Calculated properties

tantalum in Im3̄m, substitutional V on the Ta site at the maximum of the generalized stacking fault energy (GSFE) curve for 1/2[11̄1] slip on the (110) plane / r2SCAN / Bader charge of V at the site nearest the fault plane 0.32 e / nearest-neighbour distance of V at the site closest to the fault plane 2.752 Å / Q_Bader(V), far from the fault 0.41 e / nearest-neighbor distance of V far from the fault 2.824 Å / V_rel (far from the fault) -3.3 Å^3
ruthenium aluminide in Pm3̄m, substitutional V on the Ru sublattice at an anti-phase boundary on (112), R = 1/2[111̄], after in-plane sliding away from the ideal structure / r2SCAN / Bader charge of V at the site nearest the fault plane 0.84 e / nearest-neighbour distance of V at the site closest to the fault plane 2.374 Å / Q_Bader(V), far from the fault 0.80 e / nearest-neighbor distance of V far from the fault 2.542 Å / V_rel (far from the fault) 2.8 Å^3
α-cristobalite SiO₂(101) surface with 4.9 single silanol groups per nm², V atom (in Cl2OV; bonded to O and 2 Cl, and to O of the surface) of the adsorbed product of the step O-H* + VOCl3 → O-VOCl2* + HCl, θ = 0.61 nm⁻² / r²SCAN on r²SCAN+rVV10 geometries (remark: the product may have lower forms; less sure, as electrons probably drifted into a level that the hole pulls down) / V Bader charge (core-hole state, incl. hole charge) 1.76 e / change in adsorbate Bader electron population from the ground state to the core-hole state (overestimates electron transfer) 0.47
interstitially incorporated V in amorphous WN, seeded in the largest open-volume sites and relaxed, site-averaged / r2SCAN (remark: a learned potential made the glass) / Bader charge of V at the transition state of the easiest hop 1.48 e / VB(V) at the TS of the lowest-Ea hop 9.5 Å^3 / V magmom at the transition state of the easiest hop 0.9 μB / nearest-neighbor distance of V at the saddle point of the lowest-barrier hop 1.90 Å
copper in Fm3̄m, V substituting for Cu at an extrinsic stacking fault (ESF) on (111) / r2SCAN / Bader charge of V at the site nearest the fault plane 1.02 e / nearest-neighbour distance of V at the site closest to the fault plane 2.556 Å / Q_Bader(V), far from the fault 1.02 e / nearest-neighbor distance of V far from the fault 2.556 Å / V_rel (far from the fault) 3.9 Å^3
one V atom on free-standing pristine hexagonal bilayer SiO2, where it lands / r²SCAN+rVV10 / Bader charge on the V atom 0.13 e / Hirshfeld spin population of V, N↑ − N↓ 4.66 μB / N↑ − N↓ 5 μB / shortest V–O distance d_min 2.29 Å
vanadium in place of an tungsten atom in amorphous W₂N, sample mean, one value per site / r2SCAN (remark: a learned potential made the glass) / Bader charge on the V atom 0.91 e / atoms-in-molecules (AIM) volume of V 10.6 Å^3 / local moment on the V atom 0.1 μB / nearest-neighbor distance of V 2.31 Å
an extra V atom in amorphous SiO2, charge +1, mean over cells / r2SCAN (remark: a learned potential made the glass) / Bader atomic charge of V at the migration starting point 0.95 e / total spin moment at the initial state (IS) of the hop 4 μB / distance from V to its nearest atom at the start of migration 2.19 Å / distortion energy of the amorphous matrix in the initial state of migration 0.63 eV
interstitially incorporated V in amorphous Ta₄N₅, seeded in the largest open-volume sites and relaxed, site-averaged / r2SCAN (remark: a learned potential made the glass) / Bader charge of V at the transition state of the easiest hop 1.20 e / VB(V) at the TS of the lowest-Ea hop 11.0 Å^3 / V magmom at the transition state of the easiest hop 1.30 μB / nearest-neighbor distance of V at the saddle point of the lowest-barrier hop 1.95 Å
one V atom on free-standing monolayer graphene with three missing atoms forming a trivacancy, at its adsorption site / r²SCAN+rVV10 / Bader charge on the V atom 1.47 e / Hirshfeld spin population of V, N↑ − N↓ 1.35 μB / N↑ − N↓ 1 μB / shortest V–C distance d_min 1.94 Å
Au in Fm-3m, V on Au's site at the intrinsic stacking fault on (111) / r2SCAN (remark: an electronic state is unsure) / Bader charge of V at the site nearest the fault plane 1.27 e / nearest-neighbour distance of V at the site closest to the fault plane 2.876 Å / Q_Bader(V), far from the fault 1.26 e / nearest-neighbor distance of V far from the fault 2.877 Å / V_rel (far from the fault) -1.8 Å^3
single V atom on defective monolayer h-BN (free-standing, 4-atom vacancy: one N and its three first neighbours), at its adsorption site / r²SCAN+rVV10 / Bader charge on the V atom 1.81 e / Hirshfeld spin population of V, N↑ − N↓ 1.53 μB / N↑ − N↓ 3 μB / shortest V–N distance d_min 1.84 Å
one V atom on free-standing monolayer 1H-NbS2 with one S vacancy in the upper face, where it lands from below / rev-vdW-DF2 / Bader charge on the V atom 1.09 e / Hirshfeld spin population of V, N↑ − N↓ 0.00 μB / N↑ − N↓ 0 μB / shortest V–S distance d_min 2.17 Å / shortest V–Nb distance d_min 2.83 Å
single V atom on free-standing ML 1H-MoS₂ with an in-plane S divacancy, both vacancies in the top face at adjacent sites, adsorption site on approach from below / r²SCAN+rVV10 / Bader charge on the V atom 1.17 e / Hirshfeld spin population of V, N↑ − N↓ 2.92 μB / N↑ − N↓ 5 μB / shortest V–S distance d_min 2.34 Å / shortest V–Mo distance d_min 3.01 Å
niobium in Im3̄m, substitutional V solute on the Nb site at a coherent (112) twin boundary, with an in-plane translation away from the ideal structure / r2SCAN / Bader charge of V at the site nearest the fault plane 0.24 e / nearest-neighbour distance of V at the site closest to the fault plane 2.77 Å / Q_Bader(V), far from the fault 0.24 e / nearest-neighbor distance of V far from the fault 2.827 Å / V_rel (far from the fault) -3.4 Å^3
Mo in Im-3m, V on Mo's site at the coherent twin boundary on (112) / r2SCAN / Bader charge of V at the site nearest the fault plane 0.73 e / nearest-neighbour distance of V at the site closest to the fault plane 2.693 Å / Q_Bader(V), far from the fault 0.74 e / nearest-neighbor distance of V far from the fault 2.707 Å / V_rel (far from the fault) -2.4 Å^3
interstitially incorporated V in amorphous Ti₄₂C₁₇N₄₁, seeded in the largest open-volume sites and relaxed, site-averaged / r2SCAN (remark: a learned potential made the glass) / Bader charge of V at the transition state of the easiest hop 1.36 e / VB(V) at the TS of the lowest-Ea hop 10.7 Å^3 / V magmom at the transition state of the easiest hop 1.40 μB / nearest-neighbor distance of V at the saddle point of the lowest-barrier hop 1.98 Å
W in Im-3m, V on W's site at the coherent twin boundary on (112) / r2SCAN / Bader charge of V at the site nearest the fault plane 0.87 e / nearest-neighbour distance of V at the site closest to the fault plane 2.708 Å / Q_Bader(V), far from the fault 0.87 e / nearest-neighbor distance of V far from the fault 2.728 Å / V_rel (far from the fault) -2.5 Å^3
lone V atom on a substrate-free pristine 1T-PtSe₂ single layer, at its adsorption site / r²SCAN+rVV10 / Bader charge on the V atom 1.15 e / Hirshfeld spin population of V, N↑ − N↓ 2.66 μB / N↑ − N↓ 3 μB / shortest V–Se distance d_min 2.41 Å / shortest V–Pt distance d_min 2.50 Å
isolated V atom on substrate-free 1H-WSe₂ single layer with a through-thickness Se divacancy, one Se atom missing from each face at the same lateral site, at its adsorption site / r²SCAN+rVV10 / Bader charge on the V atom 0.82 e / Hirshfeld spin population of V, N↑ − N↓ 1.28 μB / N↑ − N↓ 1 μB / shortest V–W distance d_min 2.52 Å
gaseous triisopropoxooxovanadium (VO(OiPr)3), V atom (bonded to 4 O), free gas-phase molecule / r²SCAN on r²SCAN+rVV10 geometries / ground-state q_Bader(V) 2.18 e / V Bader charge (core-hole state, incl. hole charge) 1.88 e